{"compound": "Hf2ZrNi2Pd2As4", "space_group": "Fmm2, No. 42", "method": "r²SCAN", "hole effective mass (harmonic mean over directions) [m_e]": 0.309, "energy of mixing ΔE_mix (reference states: Hf2ZrNi4As4 and Hf2ZrPd4As4, both in space group I-42m) [meV per atom]": 8.837}
{"compound": "Sn2PtSe6", "space_group": "R-3, No. 148", "system": "2D slab, 2 layers", "method": "rev-vdW-DF2", "remark": "doubtful: two programs disagree under rev-vdW-DF2", "hole effective mass (harmonic mean over directions) [m_e]": 2.279}